compound  case  theory  remark  result
amorphous gallium zinc oxide with an atomic Ga:Zn ratio of 1:5  O atom (bonded to 1 Ga and 3 Zn at 1.87 to 2.09 Å), quenched, defect-free, sample ID 6  DFT (r2SCAN)  such values missed their lab check; a learned potential made the glass; the sign means little, as η is near 1  C_Q (e²qQ/h) of ¹⁷O -3.14 MHz; electric-field-gradient (EFG) asymmetry η 0.97
amorphous indium gallium oxide with an atomic In:Ga ratio of 1:5  O atom (bonded to 3 Ga; 3.17 Å from the defect) at interstitial H (charge +1; as a hydroxyl; nearest metals Ga at 2.3 Å, Ga at 2.6 Å, Ga at 2.8 Å, Ga at 2.8 Å and Ga at 2.8 Å)  DFT (r2SCAN)  such values missed their lab check; a learned potential made the glass  C_Q (e²qQ/h) of ¹⁷O 5.66 MHz; electric-field-gradient (EFG) asymmetry η 0.02
amorphous indium zinc oxide with an atomic In:Zn ratio of 1:5  O atom (bonded to 2 In and 2 Zn; 3.26 Å from the defect) at an O vacancy holding one H (charge -1; as H on metal; the missing O was bonded to 1 In and 3 Zn; nearest metals Zn at 1.7 Å, Zn at 1.9 Å, In at 2.1 Å, Zn at 2.6 Å and Zn at 2.9 Å)  LAK on r2SCAN geometries  such values missed their lab check; a learned potential made the glass; it may ionize in a larger cell; metals trap two of the electrons, and in HSE06 such forms are almost never as stable as charge +1  C_Q (e²qQ/h) of ¹⁷O 2.79 MHz
a-InGaZnO (In:Ga:Zn = 5:1:6)  O atom (bonded to 4 Zn; 3.17 Å from the defect) at an O vacancy holding one H (charge -1; as H on metal; the missing O was bonded to 2 In and 2 Zn; nearest metals Zn at 1.8 Å, In at 1.9 Å, In at 1.9 Å, Zn at 2.5 Å and Zn at 3.1 Å)  LAK on r2SCAN geometries  such values missed their lab check; a learned potential made the glass; the structure isn't a minimum in HSE06; metals trap two of the electrons, and in HSE06 such forms are almost never as stable as charge +1  C_Q (e²qQ/h) of ¹⁷O -1.84 MHz
amorphous indium gallium oxide with an atomic In:Ga ratio of 1:2  O atom (bonded to 2 In and 1 Ga at 1.85 to 2.09 Å), quenched, defect-free, sample ID 8  DFT (r2SCAN)  such values missed their lab check; a learned potential made the glass  C_Q (e²qQ/h) of ¹⁷O 5.89 MHz; electric-field-gradient (EFG) asymmetry η 0.37
amorphous In-Ga-Zn oxide (In:Ga:Zn = 3:2:1)  O atom (bonded to 1 In, 1 Ga and 1 Zn; 2.96 Å from the defect) at an O vacancy (charge +2; the missing O was bonded to 3 In; nearest metals In at 2.0 Å, In at 2.3 Å, In at 2.4 Å, Ga at 3.1 Å and Ga at 3.4 Å)  DFT (r2SCAN)  such values missed their lab check; a learned potential made the glass  C_Q (e²qQ/h) of ¹⁷O 5.24 MHz; electric-field-gradient (EFG) asymmetry η 0.25
amorphous In-Ga-Zn oxide (In:Ga:Zn = 3:1:1)  O atom (bonded to 2 In and 1 Ga at 1.91 to 2.13 Å), defect-free, quenched sample 5  DFT (r2SCAN)  such values missed their lab check; a learned potential made the glass  C_Q (e²qQ/h) of ¹⁷O 5.59 MHz; electric-field-gradient (EFG) asymmetry η 0.71
amorphous indium zinc oxide with an atomic In:Zn ratio of 1:2  O atom (bonded to 2 In and 2 Zn; 3.35 Å from the defect) at an O vacancy holding one H (charge -1; as H on metal; the missing O was bonded to 3 In and 2 Zn; nearest metals In at 1.8 Å, Zn at 2.1 Å, In at 2.3 Å, In at 2.8 Å and Zn at 2.9 Å)  DFT (r2SCAN)  such values missed their lab check; a learned potential made the glass; it may ionize in a larger cell; metals trap two of the electrons, and in HSE06 such forms are almost never as stable as charge +1; the sign means little, as η is near 1  C_Q (e²qQ/h) of ¹⁷O -1.37 MHz; electric-field-gradient (EFG) asymmetry η 0.92